DFT results

rev-vdW-DF2 gives the PtPd (110) surface (space group I41/amd) (7.0 Å thick film) (remark: doubtful: it includes the strain energy of another functional's geometry) a surface formation energy of 2.2 J m-2.
PET-OMat-S (machine-learned potential) predicts that the Ti2CN (11-20) surface (space group R-3m) (4.5 Å thick film) has a surface formation energy of 3.3 J m-2.